Q: What does DFT-LDA give for Bi4Se3SI4 (Pm) (remark: doubtful: the cell and its end members may not have kept one structure)?
A: The E_mix (ref. BiSI and BiSeI, both Pnma) is 1.724 meV/atom.